First-principles data

At the DFT (r2SCAN) level, Cl trapped at a vacancy in Nb (space group Im-3m) (Cl next to 5 Nb) shows a ħω_min of the three Cl normal modes (frozen host) of 22 meV, a ħω_2 of Cl in the frozen host (ω1 ≤ ω2 ≤ ω3) of 25 meV and an energy of the highest of the three local vibrational modes of Cl in a frozen host lattice of 25 meV.
According to hybrid DFT (HSE06), monoclinic (P21/c) ZrO2 with Al on 6.25% of the cation sites and compensating vacancies on 1.56% of the O sites, with the dopants filling adjacent cation planes in turn, normal to the polar phase's c axis (stress-free, Zr30Al2O63 cell) has a ⟨ε^S⟩, static relative permittivity of 18.7, a minimum principal static dielectric constant (clamped, constant strain) of 16.3, an intermediate principal value of the clamped static dielectric tensor of 18.9 and a maximum principal value of the clamped static dielectric tensor (constant strain) of 20.9.
At the r2SCAN+rVV10 on rev-vdW-DF2 geometries level, an ordered monolayer of the thiol C6H6S (R-SH → RS* + H*, R = phenyl, H* on a surface anion) on bare (100) surface of MgO (packing density 3.79 molecules/nm², 2 per supercell) (remark: not checked against measurements; protons moved, so the layer isn't quite the equation's product) shows a reaction energy per molecule relative to the uncoated surface and gas-phase molecules (negative = favorable) of -0.98 eV.
At the DFT-PBEsol level, the band of the O-H stretch of weakly hydrogen-bonded OH bonded to Si (the lower in wavenumber of 2 such; 3 modes per cell) at the reacting site before the step O-SiMe3* + AlCl3 → O-AlCl2* + SiMe3Cl (earlier: SiMe3(NMe2) binds at O-H and loses NMe2 as HNMe2) on α-cristobalite SiO2(101) surface with 4.9 single silanol groups per nm² (1.6 nm² supercell) shows a d_avg of the bonds involved in the stretching mode of 0.984 Å.
At the TASK on r2SCAN geometries level, Be-substituted 3C-SiC (F-43m) at a doping level of 1.5×10²¹ atoms/cm³ (3.12% of Si lattice positions) (regular array of uncharged dopant atoms, r2SCAN-optimized cell of the undoped host, site point group 3m, spin-orbit effects omitted) (remark: not checked against measurements; another form is close in energy, and other methods may prefer it; its carriers are neither clearly free nor bound; the valence band edge is ill-defined) shows a calculated centre of gravity of the minority-spin impurity band in the band gap above the top of the valence band of 0.67 eV, a calculated bottom of the in-gap minority-spin impurity band, measured from the valence band maximum of 0.37 eV, a calculated in-gap IB maximum, E_max − Ev (minority spin) of 0.87 eV, an occupancy of the minority-spin in-gap impurity band of 0.0 %, a fraction of the minority-spin in-gap impurity band localized on Be of 5 % and a fraction of the minority-spin in-gap impurity band localized on the nearest neighbors of Be of 47 %.
According to ωB97M-V/SMD//B3LYP-D4, the scission by aqueous HF2⁻ of the Sn–N bond in a SnF3-NHSn(OH)3 cluster modeling the oxidized surface of tin nitride (1 M etchant, 3 more waters treated explicitly, bond from the metal to the incoming group forms first) (remark: this method missed its lab check; includes the metal's uptake of water; the metal may hold too few waters; forms with a further bridge, which can be much lower, were left out) has a ΔE_elec of the product complex vs. separated reactants of -346.6 kJ/mol.
At the DFT (r2SCAN) level, Ir impurity at the Σ9 (114)[1-10] symmetric tilt grain boundary in body-centered cubic Mo (Mo substitutional site, 2.1 Å off the boundary plane, 1 solute/0.84 nm²) (remark: this method missed its lab check) shows an energy change on moving the solute from a substitutional site in bulk Mo to the segregation site of -0.75 eV.
At the DFT (r2SCAN) level, the recoil ejection of I from the surface of dimerized Si(100) (2×1) carrying 5.1 I atoms/nm² on former H sites of an adlayer of one H per dimer atom (T = 0 K, cell area A = 1.18 nm², outward recoil ⊥ surface, outermost I bound to 1 surface Si) (remark: this method missed its lab check on differences between elements' cohesive energies) shows an E_removal (neutral I to infinite separation, unrelaxed) of 2.90 eV.
According to r2SCAN+rVV10//rev-vdW-DF2, the reaction RhF6* → RhF5* + F* on Rh(111) precovered with 23.8 B per nm² (1.01 nm² cell) (remark: the same calculation in rev-vdW-DF2 missed its lab check on clean surfaces' barriers; the layer has a lower arrangement that the search missed; the surface itself rearranges; counts from the reactant's rearranged layer; the slab's lower magnetic state isn't used) has a transition-state energy relative to the gas-phase reactant of -7.65 eV.
At the HSE06 on r2SCAN geometries level, an O atom (bonded to 3 Ga; 3.02 Å from the defect) at interstitial H (charge -1; as H on metal; nearest metals Ga at 1.5 Å, Ga at 2.5 Å, Ga at 2.8 Å, Ga at 2.9 Å and Ga at 2.9 Å) in amorphous gallium zinc oxide with an atomic Ga:Zn ratio of 5:1 (remark: such values missed their lab check; a learned potential made the glass; usually not the lowest form at this charge; includes a lasting rearrangement of the glass) shows a NQCC C_Q for ¹⁷O of 5.93 MHz.
According to DFT-PBEsol, antisite disorder in CoSi2 (space group Fm-3m) (long-range order parameter 0.74, where 1 is ordered and 0 random, begun with parallel moments) (remark: not fully relaxed) has an average magnitude of the atomic magnetic moments of 0.05 Bohr magnetons and a largest absolute magnetic moment on any atom of 1.32 Bohr magnetons.
At the optB88-vdW//rev-vdW-DF2 level, the reaction Al(C2H5)(dmap)* → Al(dmap)* + C2H5* on Al/Cu-terminated η2-CuAl(001) (axes b < c < a) (dmap: 1-dimethylamino-2-propoxide) (remark: this method puts whole depositions too far uphill) shows a reaction energy relative to isolated adsorbed species, without coadsorbate interactions of -0.12 eV.